Computed values

formula; symmetry; case; functional; remark; result
ScIr6Si4; P-6m2; As substituting for Si (6-fold site), 1 in 12; vdW-DF-C09; -; density of states within about 0.4 eV of the Fermi level 0.356 states/eV per atom
Ba4MgIn; P4/mmm; (110) surface, 9.0 Å film; HSEsol+SOC; doubtful: it includes the strain energy of another functional's geometry; surface energy 0.42 J/m²
tetragonal ordered LiCl₀.₅Br₀.₅; P4̄m2; neutral chlorine-site vacancy (V_Cl), 32-atom cell; r2SCAN; -; "net spin moment of the cell 0.999 μB; largest spin moment on one atom 0.007 μB"
trigonal Mg₃Cu₂Zn₂P₄; P3̄m1; gold-on-zinc substitution (Au_Zn), 1 in 8; r2SCAN+SOC; doubtful: it includes the strain energy of another functional's geometry; substitution energy 0.54 eV
SrAl2As2; P63/mmc; -; LDA; doubtful: it includes the strain energy of another functional's geometry; formation energy -0.69 eV per atom
tetragonal CaPdNiP₂(100) slab; I4̄m2; 6.0 Å film; LDA; -; work function 4.20 eV
SrSnTeO6; P312; (11-20) surface, 8.0 Å film; HSE06; -; ionization energy 7.88 eV
tetragonal ordered Zr₀.₆Ti₀.₄N(110) slab; I4/mmm; 8.9 Å film; LDA; -; density of states within about 0.2 eV of the Fermi level 0.429 states/eV per atom
tetragonal ordered Ta₀.₇₅Nb₀.₂₅Co₂; P4̄m2; zirconium-on-tantalum substitution (Zr_Ta) (next to 12 Co and 4 Ta), 1 in 6; r2SCAN; -; substitution energy -0.12 eV
tetragonal Sc₂ZrPd(110) slab; P4/mmm; 7.0 Å film; r2SCAN; -; calculated band gap 0.00 eV
La2AgZn4Ge3; P-4m2; neutral Zn vacancy (site 1 of 3), 30-atom cell, from the pure elements; r2SCAN+SOC; doubtful: it includes the strain energy of another functional's geometry; formation energy 0.46 eV
cubic Ba₂CaWO₆(110) slab; -; 11.8 Å film; HISS+SOC; -; electron affinity 2.01 eV
tetragonal AgSnBi(100) slab; I4mm; 5.0 Å film; HSE06; doubtful; density of states within about 0.2 eV of the Fermi level 0.308 states/eV per atom
rhombohedral Pd₅In; R32; zinc-on-palladium substitution (Zn_Pd) (next to 2 In and 10 Pd), 1 in 20; PBEsol; doubtful; density of states within about 0.4 eV of the Fermi level 0.727 states/eV per atom
monoclinic ordered In₀.₂₅Ga₀.₁₂₅Al₀.₆₂₅N; Cm; germanium-on-indium substitution (Ge_In) (site 1 of 2), 1 in 4; PBEsol; -; "calculated widest gap near the Fermi level 1.965 eV; calculated gap between filled and empty levels 0.000 eV"
Chevrel phase CaMo₆S₈; -; selenium-on-sulfur substitution (Se_S) (next to 1 Ca and 3 Mo), 1 in 16; r2SCAN+SOC; doubtful: it includes the strain energy of another functional's geometry; substitution energy 0.64 eV
tetragonal MnCo₃; I4/mmm; -; r2SCAN; doubtful: it includes the strain energy of another functional's geometry; formation energy 0.11 eV per atom
tetragonal Ba₂TaRuO₆; P4/mmm; nitrogen-on-oxygen substitution (N_O) (next to 2 Ta), 1 in 24; r2SCAN; -; "lattice constant a 5.747 Å; lattice constant c 4.051 Å; mean distance from the doped site to its 2 nearest neighbours 1.949 Å; change in volume per atom -0.154 %"
monoclinic Zn₂SnAs₃; Cc; -; PET-MAD-S 1.6 (machine-learned potential); -; lowest optical phonon at the zone centre (negative if imaginary) 53.47 cm⁻¹
Y3IrO7; C2221; -; SevenNet-l3i5 (machine-learned potential); not the ground state; volume 13.4 Å³ per atom
monoclinic ordered Sn₀.₁₂₅Ge₀.₈₇₅Se; Pm; neutral selenium-site vacancy (V_Se) (site 5 of 8), 32-atom cell, from the pure elements; rev-vdW-DF2; doubtful: it includes the strain energy of another functional's geometry; formation energy 2.17 eV
hexagonal YCuIn(101̄0) slab; P6̄2m; 19.3 Å film; LDA; doubtful: it includes the strain energy of another functional's geometry; surface energy 1.59 J/m²
hexagonal TiMoS₂Te₂; P6̄m2; -; r2SCAN+rVV10; -; "density of states within about 0.4 eV of the Fermi level 0.595 states/eV per atom; spin polarisation near the Fermi level 12.58 %; largest spin moment on one atom 0.168 μB"
monoclinic PtCu₂Al(010) slab; C2/m; 4.2 Å film; r2SCAN; -; density of states within about 0.2 eV of the Fermi level 0.651 states/eV per atom
monoclinic Pt₂Pd₂Ni₅; C2/m; -; optPBE-vdW; doubtful: it includes the strain energy of another functional's geometry; formation energy -0.02 eV per atom
Pt3AuAs8; R-3; neutral As vacancy (next to 1 As, 1 Au and 2 Pt), 24-atom cell; LDA; -; density of states within about 0.4 eV of the Fermi level 0.281 states/eV per atom
tetragonal AgZn₂GaS₄(100) slab; I4̄2m; 11.0 Å film; PBEsol; -; calculated band gap 1.41 eV
tetragonal SrPdMnGe₂(100) slab; I4̄m2; 8.5 Å film; PBEsol; -; magnetic moment 0.63 μB per atom
ZrCu4Al; F-43m; Sn substituting for Al, 1 in 4; r2SCAN; -; substitution energy 0.82 eV
Fe2Ir; C2/m; (100) surface, 4.2 Å film; PBEsol; -; magnetic moment 1.84 μB per atom
orthorhombic ordered Ge₀.₁₈₇₅Si₀.₈₁₂₅; Pmm2; neutral lithium at an interstitial site (Liᵢ), 32-atom cell, Ge-rich; MACE-MPA-0 (machine-learned potential); -; formation energy 0.11 eV
cubic MgCo; Fd3̄m; copper-on-cobalt substitution (Cu_Co) (site 1 of 2), 1 in 12; HSE06; -; "density of states within about 0.4 eV of the Fermi level 0.282 states/eV per atom; spin polarisation near the Fermi level 3.02 %; net spin moment of the cell 21.06 μB; largest spin moment on one atom 2.115 μB"